Computed values

An In atom (bonded to 5 O; 2.92 Å from the defect) at interstitial H (charge +1; as a hydroxyl; nearest metals Zn at 2.4 Å, Ga at 2.5 Å, In at 2.8 Å, In at 2.9 Å and Zn at 2.9 Å) in amorphous InGaZnO4 was studied in HSE06 on r2SCAN geometries (remark: such values missed their lab check, which had only other elements; a learned potential made the glass; includes a lasting rearrangement of the glass), where its C_Q (e²qQ/h) of ¹¹⁵In equals 316 MHz.

Within HSE06-D3(BJ)//r2SCAN+rVV10, the reaction PH3 → PH2* + H* (with the H going to the surface's O, opening one of the surface's Si-O bonds) on dried a-SiO2 with strained, exposed Si sites and 1.4 free OH/nm² (1.45 nm² supercell) (remark: not checked against measurements; one patch of a glass that a learned potential made; the slab has a lower form) is found to have a reaction energy before product desorption, relative to the separated reactants of -1.31 eV.